DFT results

According to PBEsol, the Sc vacancy adjacent to Sc-site Hf (V_Sc–Hf_Sc) in cubic scandium(III) oxide (at the global minimum of its migration energy profile) (remark: not checked against measurements) has a lowest eigenvalue of the elastic dipole tensor in charge state -2, with the Fermi level at the VBM (positive for lattice expansion) of 6.2 eV, a middle eigenvalue of the elastic dipole tensor, charge state -2, E_F at the valence band maximum (positive for lattice expansion) of 6.7 eV and an elastic dipole tensor, max. principal value (q = -2, E_F at VBM, > 0 for expansion) of 13.9 eV. At the HSE06 level, Si-site Ga adjacent to Si-site B (Ga_Si–B_Si) in 4H-carborundum (minimum-energy configuration at every charge state) (remark: not checked against measurements) shows a lowest eigenvalue of the elastic dipole tensor in charge state -1, with the Fermi level at the VBM (positive for lattice expansion) of -7.3 eV, a middle eigenvalue of the elastic dipole tensor, charge state -1, E_F at the valence band maximum (positive for lattice expansion) of -3.1 eV and an elastic dipole tensor, max. principal value (q = -1, E_F at VBM, > 0 for expansion) of 2.0 eV. According to HSE06, O-site N adjacent to O-site N (N_O–N_O) in cubic yttrium(III) oxide (Ia-3) (minimum-energy configuration at every charge state) (remark: the supercell may bias an open shell's anisotropy; not checked against measurements) has a lowest eigenvalue of the elastic dipole tensor in charge state +3, with the Fermi level at the VBM (positive for lattice expansion) of 7.1 eV, a middle eigenvalue of the elastic dipole tensor, charge state +3, E_F at the valence band maximum (positive for lattice expansion) of 12.4 eV and an elastic dipole tensor, max. principal value (q = +3, E_F at VBM, > 0 for expansion) of 15.9 eV. At the HSE06 level, Al-site Hf adjacent to O-site F (Hf_Al–F_O) in α-aluminium oxide (R-3c) (minimum-energy configuration at every charge state) (remark: the supercell may bias an open shell's anisotropy; not checked against measurements) shows a lowest eigenvalue of the elastic dipole tensor in charge state -1, with the Fermi level at the VBM (positive for lattice expansion) of 14.1 eV, a middle eigenvalue of the elastic dipole tensor, charge state -1, E_F at the valence band maximum (positive for lattice expansion) of 25.5 eV and an elastic dipole tensor, max. principal value (q = -1, E_F at VBM, > 0 for expansion) of 34.9 eV. According to HSE06, Mn on Ga's site next to interstitial N in wurtzite GaN (P63mc) (in its lowest form at each charge) (remark: not checked against measurements) has a lowest eigenvalue of the elastic dipole tensor in charge state 0 (positive for lattice expansion) of 11.0 eV, a second-largest principal component of the elastic dipole tensor for charge state 0 (positive if the defect expands the lattice) of 11.6 eV and a largest principal value of the elastic dipole tensor in charge state 0 (positive for lattice expansion) of 22.1 eV. According to DD-r2SCAN, O-site N adjacent to Zn-site Ag (N_O–Ag_Zn) in wurtzite zinc(II) oxide (P63mc) (minimum-energy configuration at every charge state) (remark: not checked against measurements) has a lowest eigenvalue of the elastic dipole tensor in charge state +2, with the Fermi level at the VBM (positive for lattice expansion) of 19.4 eV, a middle eigenvalue of the elastic dipole tensor, charge state +2, E_F at the valence band maximum (positive for lattice expansion) of 24.2 eV and an elastic dipole tensor, max. principal value (q = +2, E_F at VBM, > 0 for expansion) of 26.5 eV. At the DD-r2SCAN level, Si on Sb's site next to a vacancy of Sb in zinc-blende GaSb (F-43m) (in its lowest form at each charge) (remark: not checked against measurements) shows a lowest eigenvalue of the elastic dipole tensor in charge state 0 (positive for lattice expansion) of -17.6 eV, a second-largest principal component of the elastic dipole tensor for charge state 0 (positive if the defect expands the lattice) of -6.8 eV and a largest principal value of the elastic dipole tensor in charge state 0 (positive for lattice expansion) of -5.3 eV. According to r²SCAN, the Si vacancy adjacent to Ge-site Sn (V_Si–Sn_Ge) in zinc blende Si0.5Ge0.5 (ordered phase of the alloy, minimum-energy defect configuration at each q) (remark: not checked against measurements) has a lowest eigenvalue of the elastic dipole tensor in charge state -2, with the Fermi level at the VBM (positive for lattice expansion) of -21.2 eV, a middle eigenvalue of the elastic dipole tensor, charge state -2, E_F at the valence band maximum (positive for lattice expansion) of 1.3 eV and an elastic dipole tensor, max. principal value (q = -2, E_F at VBM, > 0 for expansion) of 1.3 eV. At the HSE06 level, P-site O adjacent to In-site Be (O_P–Be_In) in zinc blende indium(III) phosphide (F-43m) (minimum-energy configuration at every charge state) shows a lowest eigenvalue of the elastic dipole tensor in charge state 0 (positive for lattice expansion) of -17.9 eV, a second-largest principal component of the elastic dipole tensor for charge state 0 (positive if the defect expands the lattice) of -17.9 eV and a largest principal value of the elastic dipole tensor in charge state 0 (positive for lattice expansion) of -4.7 eV. According to DD-r2SCAN, a Se-vacancy complex (V_Si–Se_Si) in diamond cubic elemental silicon (minimum-energy configuration at every charge state) (remark: the spin is unsure) has a lowest eigenvalue of the elastic dipole tensor in charge state 0 (positive for lattice expansion) of -8.9 eV, a second-largest principal component of the elastic dipole tensor for charge state 0 (positive if the defect expands the lattice) of -8.9 eV and a largest principal value of the elastic dipole tensor in charge state 0 (positive for lattice expansion) of 0.4 eV. According to HSE06, an O interstitial adjacent to La-site Ge (O_i–Ge_La) in hexagonal lanthanum(III) oxide (P-3m1) (minimum-energy configuration at every charge state) (remark: the supercell may bias an open shell's anisotropy; not checked against measurements) has a lowest eigenvalue of the elastic dipole tensor in charge state +2, with the Fermi level at the VBM (positive for lattice expansion) of -2.2 eV, a middle eigenvalue of the elastic dipole tensor, charge state +2, E_F at the valence band maximum (positive for lattice expansion) of 3.4 eV and an elastic dipole tensor, max. principal value (q = +2, E_F at VBM, > 0 for expansion) of 14.2 eV. According to PBEsol, an Au interstitial (Au_i) in rutile germanium oxide (P42/mnm) (at the global minimum of its migration energy profile) (remark: not checked against measurements) has a lowest eigenvalue of the elastic dipole tensor in charge state +3, with the Fermi level at the VBM (positive for lattice expansion) of 29.4 eV, a middle eigenvalue of the elastic dipole tensor, charge state +3, E_F at the valence band maximum (positive for lattice expansion) of 40.1 eV and an elastic dipole tensor, max. principal value (q = +3, E_F at VBM, > 0 for expansion) of 42.9 eV. At the HSE06 level, Hf-site Mg adjacent to Hf-site La (Mg_Hf–La_Hf) in ordered Hf0.5Zr0.5O2 (Pc) (ordered phase of the alloy, minimum-energy defect configuration at each q) (remark: the pair may not be bound; not checked against measurements) shows a lowest eigenvalue of the elastic dipole tensor in charge state -3, with the Fermi level at the VBM (positive for lattice expansion) of 12.2 eV, a middle eigenvalue of the elastic dipole tensor, charge state -3, E_F at the valence band maximum (positive for lattice expansion) of 24.2 eV and an elastic dipole tensor, max. principal value (q = -3, E_F at VBM, > 0 for expansion) of 31.1 eV. At the DD-r2SCAN level, Al on Hf's site next to Ti on Hf's site in HfO2 (Pca21) (in its lowest form at each charge) (remark: the pair may not be bound; the supercell may bias an open shell's anisotropy; not checked against measurements) shows a lowest eigenvalue of the elastic dipole tensor in charge state -3, with the Fermi level at the VBM (positive for lattice expansion) of -0.6 eV, a middle eigenvalue of the elastic dipole tensor, charge state -3, E_F at the valence band maximum (positive for lattice expansion) of 3.6 eV and an elastic dipole tensor, max. principal value (q = -3, E_F at VBM, > 0 for expansion) of 13.4 eV. According to r²SCAN, interstitial Ni in CaF2 (Fm-3m) (in the lowest form on its migration path) (remark: a rival form or path lies close; the supercell may bias an open shell's anisotropy; not checked against measurements) has a lowest eigenvalue of the elastic dipole tensor in charge state +2, with the Fermi level at the VBM (positive for lattice expansion) of 7.9 eV, a middle eigenvalue of the elastic dipole tensor, charge state +2, E_F at the valence band maximum (positive for lattice expansion) of 7.9 eV and an elastic dipole tensor, max. principal value (q = +2, E_F at VBM, > 0 for expansion) of 15.4 eV. At the r²SCAN level, C on O's site next to Ta on Zr's site in monoclinic ZrO2 (P21/c) (in its lowest form at each charge) (remark: not checked against measurements) shows a lowest eigenvalue of the elastic dipole tensor in charge state -1, with the Fermi level at the VBM (positive for lattice expansion) of -1.9 eV, a middle eigenvalue of the elastic dipole tensor, charge state -1, E_F at the valence band maximum (positive for lattice expansion) of 1.6 eV and an elastic dipole tensor, max. principal value (q = -1, E_F at VBM, > 0 for expansion) of 5.0 eV.